formula & space group & case & functional & remark & substitution energy [eV] \\
\hline
O₇TaY₃ & Cmcm, No. 63 & point defect Hf_Ta, 1 out of 4 & HSE06 & doubtful: it includes the strain energy of another functional's geometry & 1.45 \\